Ba2ZnF6 (space group P-3m1), under uniaxial strain of +0.75% in the [0001] direction / BLYP / calculated smallest valence-to-conduction band gap at the same k-point 6.027 eV